First-principles data

* K3Au5Tl (Imma), r2SCAN structure, axes a < c < b: LAK + Boltzmann transport with a constant mean free path (remark: not checked against measurements) transverse orbital magnetoresistance ratio averaged over three axes for field times mean free path of 100 T nm 4.6 %, transverse orbital magnetoresistance ratio averaged over three axes for field times mean free path of 1000 T nm 92 %, longitudinal orbital MR ratio [ρ(B) − ρ(0)]/ρ(0) at Bℓ = 100 T nm, three-axis mean 2.8 %, longitudinal orbital MR ratio [ρ(B) − ρ(0)]/ρ(0) at Bℓ = 1000 T nm, three-axis mean 33 %
* hexagonal Al₃Hf₄ (P6/mmm), cell and coordinates from the r²SCAN meta-GGA: PBEsol + Boltzmann transport with a constant mean free path (remark: not checked against measurements) transverse orbital magnetoresistance ratio averaged over three axes for field times mean free path of 100 T nm 2.2 %, transverse orbital magnetoresistance ratio averaged over three axes for field times mean free path of 1000 T nm 59 %, longitudinal orbital MR ratio [ρ(B) − ρ(0)]/ρ(0) at Bℓ = 100 T nm, three-axis mean 0.64 %, longitudinal orbital MR ratio [ρ(B) − ρ(0)]/ρ(0) at Bℓ = 1000 T nm, three-axis mean 17 %
* hexagonal Ni₃Li₅N₃ (P-62m), cell and coordinates from the r²SCAN meta-GGA: HSE06 + Boltzmann transport with a constant mean free path (remark: not checked against measurements) transverse orbital magnetoresistance ratio averaged over three axes for field times mean free path of 100 T nm 1.7 %, transverse orbital magnetoresistance ratio averaged over three axes for field times mean free path of 1000 T nm 72 %, longitudinal orbital MR ratio [ρ(B) − ρ(0)]/ρ(0) at Bℓ = 100 T nm, three-axis mean 1.2 %, longitudinal orbital MR ratio [ρ(B) − ρ(0)]/ρ(0) at Bℓ = 1000 T nm, three-axis mean 37 %
* trigonal Tl₉Pd₁₃ (P-3m1), cell and coordinates from the r²SCAN meta-GGA: r²SCAN + Boltzmann transport with a constant mean free path (remark: not checked against measurements) transverse orbital magnetoresistance ratio averaged over three axes for field times mean free path of 100 T nm 7.5 %, transverse orbital magnetoresistance ratio averaged over three axes for field times mean free path of 1000 T nm 110 %, longitudinal orbital MR ratio [ρ(B) − ρ(0)]/ρ(0) at Bℓ = 100 T nm, three-axis mean 4.1 %, longitudinal orbital MR ratio [ρ(B) − ρ(0)]/ρ(0) at Bℓ = 1000 T nm, three-axis mean 41 %
* SrCd2Ga2 (I4/mmm), r2SCAN structure: r²SCAN+SOC + Boltzmann transport with a constant mean free path (remark: not checked against measurements) transverse orbital magnetoresistance ratio averaged over three axes for field times mean free path of 100 T nm 0.85 %, transverse orbital magnetoresistance ratio averaged over three axes for field times mean free path of 1000 T nm 29 %, longitudinal orbital MR ratio [ρ(B) − ρ(0)]/ρ(0) at Bℓ = 100 T nm, three-axis mean 0.26 %, longitudinal orbital MR ratio [ρ(B) − ρ(0)]/ρ(0) at Bℓ = 1000 T nm, three-axis mean 8.6 %
* δ-AuSn (P63/mmc), r2SCAN structure: HSE06 + Boltzmann transport with a constant mean free path (remark: not checked against measurements) transverse orbital magnetoresistance ratio averaged over three axes for field times mean free path of 100 T nm 0.79 %, transverse orbital magnetoresistance ratio averaged over three axes for field times mean free path of 1000 T nm 29 %, longitudinal orbital MR ratio [ρ(B) − ρ(0)]/ρ(0) at Bℓ = 100 T nm, three-axis mean 0.40 %, longitudinal orbital MR ratio [ρ(B) − ρ(0)]/ρ(0) at Bℓ = 1000 T nm, three-axis mean 13 %
* tetragonal Pd₂LuSi₂ (I4/mmm), cell and coordinates from the r²SCAN meta-GGA: r²SCAN + Boltzmann transport with a constant mean free path (remark: not checked against measurements) transverse orbital magnetoresistance ratio averaged over three axes for field times mean free path of 100 T nm 0.77 %, transverse orbital magnetoresistance ratio averaged over three axes for field times mean free path of 1000 T nm 26 %, longitudinal orbital MR ratio [ρ(B) − ρ(0)]/ρ(0) at Bℓ = 100 T nm, three-axis mean 0.34 %, longitudinal orbital MR ratio [ρ(B) − ρ(0)]/ρ(0) at Bℓ = 1000 T nm, three-axis mean 13 %
* hexagonal Hg₃Ca (P6₃/mmc), cell and coordinates from the r²SCAN meta-GGA: LAK + Boltzmann transport with a constant mean free path (remark: not checked against measurements) transverse orbital magnetoresistance ratio averaged over three axes for field times mean free path of 100 T nm 4.9 %, transverse orbital magnetoresistance ratio averaged over three axes for field times mean free path of 1000 T nm 80 %, longitudinal orbital MR ratio [ρ(B) − ρ(0)]/ρ(0) at Bℓ = 100 T nm, three-axis mean 2.9 %, longitudinal orbital MR ratio [ρ(B) − ρ(0)]/ρ(0) at Bℓ = 1000 T nm, three-axis mean 39 %
* LaRhAs (I41md), r2SCAN structure: PBEsol + Boltzmann transport with a constant mean free path (remark: not checked against measurements) transverse orbital magnetoresistance ratio averaged over three axes for field times mean free path of 100 T nm 1.5 %, transverse orbital magnetoresistance ratio averaged over three axes for field times mean free path of 1000 T nm 44 %, longitudinal orbital MR ratio [ρ(B) − ρ(0)]/ρ(0) at Bℓ = 100 T nm, three-axis mean 0.42 %, longitudinal orbital MR ratio [ρ(B) − ρ(0)]/ρ(0) at Bℓ = 1000 T nm, three-axis mean 11 %
* orthorhombic NbZrP (Pnma), geometry optimized at the r²SCAN level, axis convention b < a < c: HSE06 + Boltzmann transport with a constant mean free path (remark: not checked against measurements) transverse orbital magnetoresistance ratio averaged over three axes for field times mean free path of 100 T nm 3.6 %, transverse orbital magnetoresistance ratio averaged over three axes for field times mean free path of 1000 T nm 100 %, longitudinal orbital MR ratio [ρ(B) − ρ(0)]/ρ(0) at Bℓ = 100 T nm, three-axis mean 1.5 %, longitudinal orbital MR ratio [ρ(B) − ρ(0)]/ρ(0) at Bℓ = 1000 T nm, three-axis mean 24 %
* LaI (P63/mmc), r2SCAN structure: HSE06 + Boltzmann transport with a constant mean free path (remark: not checked against measurements; the structure isn't fully relaxed; without dispersion, so weakly bound layers or chains may lie too far apart) transverse orbital magnetoresistance ratio averaged over three axes for field times mean free path of 100 T nm 4.5 %, transverse orbital magnetoresistance ratio averaged over three axes for field times mean free path of 1000 T nm 170 %, longitudinal orbital MR ratio [ρ(B) − ρ(0)]/ρ(0) at Bℓ = 100 T nm, three-axis mean 1.6 %, longitudinal orbital MR ratio [ρ(B) − ρ(0)]/ρ(0) at Bℓ = 1000 T nm, three-axis mean 26 %
* monoclinic Mo₂As₃ (C2/m), r2SCAN-relaxed structure, b < c < a: r²SCAN + Boltzmann transport with a constant mean free path (remark: not checked against measurements) transverse orbital magnetoresistance ratio averaged over three axes for field times mean free path of 100 T nm 2.5 %, transverse orbital magnetoresistance ratio averaged over three axes for field times mean free path of 1000 T nm 75 %, longitudinal orbital MR ratio [ρ(B) − ρ(0)]/ρ(0) at Bℓ = 100 T nm, three-axis mean 1.3 %, longitudinal orbital MR ratio [ρ(B) − ρ(0)]/ρ(0) at Bℓ = 1000 T nm, three-axis mean 27 %